Computed values

Compound	Space group	Case	Functional	Lowest q = 0 optical phonon frequency ν_opt (minus sign if imaginary) [1/cm]
GaHg2Y3	P4/mmm	at the lattice parameters of Y3Au2Ga	DFT-HSE06	58.29